{"formula": "antipolar o-HfO₂ (100) film (Pbca, freestanding, 6 cation layers thick)", "case": "clean (2×1) slab, indexed to a 10.0 Å × 5.2 Å × 5.0 Å cell", "xc": "r2SCAN+rVV10", "remark": "not checked against measurements", "effective coordination number in cation layer 1 (counted from the surface, mean of both faces)": 5.1, "effective coordination number in cation layer 2 (counted from the surface, mean of both faces)": 6.5, "effective coordination number in cation layer 3 (counted from the surface, mean of both faces)": 6.8}
{"formula": "a free-standing (001) film of 6 cation layers cut from tetragonal (P42/nmc) Hf0.5Zr0.5O2", "case": "indexed on a 3.6 × 3.6 × 5.2 Å cell, Hf and Zr in alternate planes, with 1 × (O replaced by 2 Cl) on each face per 26 Å² cell", "xc": "r2SCAN+rVV10", "remark": "not checked against measurements; the film left that phase as it relaxed, and what it became depends on the search", "effective coordination number in cation layer 1 (counted from the surface, mean of both faces)": 5.4, "effective coordination number in cation layer 2 (counted from the surface, mean of both faces)": 6.8, "effective coordination number in cation layer 3 (counted from the surface, mean of both faces)": 6.7}
{"formula": "free-standing (001) slab of monoclinic (P21/c) ZrO₂ with 6 cation layers", "case": "1 HF adsorbed on each surface per 27 Å² cell", "xc": "r2SCAN+rVV10", "remark": "not checked against measurements", "effective coordination number in cation layer 1 (counted from the surface, mean of both faces)": 6.1, "effective coordination number in cation layer 2 (counted from the surface, mean of both faces)": 6.6, "effective coordination number in cation layer 3 (counted from the surface, mean of both faces)": 6.7}